## one HF molecule on free-standing monolayer h-BN with a divacancy
RPBE-D3(0) on r2SCAN+rVV10 geometries results
remark: r2SCAN+rVV10 missed its lab check on the few such cases measured; the molecule can also react with the sheet
adsorption energy at the physisorption minimum (negative for binding): -0.310 eV

## ML SnSe₂/ML In₂S₃ vdW heterostructure (In₂S₃ in the polar α-In₂Se₃ phase), (1×1)/(1×1) heterostructure, polar layer lattice-matched by strain and polarized away from the SnSe₂ on its six-coordinate side
HSE06-D3(BJ) on r2SCAN+rVV10 geometries results
remark: not checked against measurements
voltage of the top-side vacuum with respect to the bottom-side vacuum: -1.691 V

## twofold-coordinated N with a dangling bond (bonded to two Si) near the Si₃N₄/Si(001) interface, 4.3 Å into the amorphous Si3N4 from interface 2, total charge 0, reaction: N• + H2 → N-H + H
hybrid DFT (HSE06) results
remark: one path at one site in one model; not checked against measurements
backward barrier: 0.74 eV

## non-crystalline SiO₂ with 4.1 surface OH groups per square nanometer, reaction O-H* + HfCl4 → O-HfCl3* + HCl at a full inhibitor layer of methanesulfonic acid (bound by MeSO3H + OH* → CH3SO3* + H2O; 3.4 per nm²), 1.45 nm² surface unit cell
rev-vdW-DF2//r2SCAN+rVV10 results
remark: not checked against measurements; one patch of a glass that a learned potential made; the slab has a lower form
apparent activation energy relative to the separated reactants: 0.69 eV
activation barrier from the adsorbed state: 1.69 eV
ETS(inhibited) − ETS(uninhibited), each at its best site: 1.16 eV
reaction energy to the adsorbed products, relative to the separated reactants: 0.64 eV
energy of the separated products relative to the separated reactants: 0.06 eV